HSE gives K3Sc3Se2STe3 [Cm] (remark: doubtful: it includes the strain energy of another functional's geometry) an energy of mixing ΔE_mix (reference states: KScSeTe and KScSTe, both in space group R3m) of 0.594 meV/atom.